DFT results

Task: estimate the PBEsol result for CsVSSe2 in P-1.
Answer: DOS near E_F (about ±0.2 eV) 0.388 states/eV per atom, DOS spin polarization near E_F -46.27 %, G_VRH 9.16 GPa, E_VRH 23.44 GPa, largest local spin magnetic moment μ_spin 0.429 Bohr magnetons and Voigt-Reuss-Hill Poisson ratio ν_VRH 0.280

Q: What does PBEsol+D3(BJ) give for SnSiO4 in P63?
A: The electron effective mass m* is 0.57 m_0.